Computed values

Within DFT-LDA, a (11-20) slab of trigonal Al4AsSb3 in P3m1 (4.3 Å thin film) is found to have an electron affinity of 3.78 eV.

Within GGA-PBEsol, a tin-for-aluminum substitution (Sn_Al) (site 2 of 3) in orthorhombic Al3As2In2P3 in Imm2 (1 out of 15) is found to have a substitution energy of 1.74 eV.

Within SevenNet-0 (machine-learned potential), tetragonal Sc3Rh2Pt intermetallic in P4/mmm is found to have a shear modulus (Hill average) of 19.34 GPa, a Young's modulus (Hill average) of 55.71 GPa, an elastic constant C11 of 172.5 GPa, an elastic constant C12 of 146.8 GPa, an elastic constant C13 of 147.4 GPa and an elastic constant C33 of 168.7 GPa.

Within r²SCAN, gamma-trigermanium tetranitride in Fd-3m is found to have a shear modulus (Hill average) of 180.1 GPa, a Young's modulus (Hill average) of 435.2 GPa, an elastic constant C11 of 404.6 GPa, an elastic constant C12 of 171.2 GPa, an elastic constant C44 of 240.8 GPa and a Poisson's ratio (Hill average) of 0.209. Experiment gives it a shear modulus of 141 GPa (γ, spinel, nanoindentation).

Within r2SCAN+SOC, a cadmium-for-gold substitution (Cd_Au) (next to 10 Au and 2 Sc) in hexagonal ScAu5 intermetallic in P-62m (1 out of 30) is found to have a density of states within about 0.4 eV of the Fermi level of 0.481 states/eV per atom.

Within r2SCAN+SOC, a (110) slab of tetragonal LaYAuZn intermetallic in P4mm (10.2 Å thin film) is found to have a work function of 3.16 eV.

Within PET-MAD-S 1.6 (machine-learned potential), trigonal zirconium titanium selenide ZrTi3Se8 in P-3m1 (remark: doubtful: it includes the strain energy of another functional's geometry) is found to have a formation energy of -1.35 eV/atom.

Within r2SCAN+D3(BJ), a sheet of ZrSn4S2Se8 in Cm (2 layers) is found to have a calculated smallest direct gap of 0.979 eV.